DFT results

Si (silicon) in Fd3̄m, #227, uniaxial strain ε_zz, z ⊥ (100), ε_xx = ε_yy = ε_xy = 0 / RPBE (remark: not checked against measurements) / ideal strength in uniaxial strain (first peak of the true stress): 25.6 GPa / engineering tensile strain at the peak stress: 30 %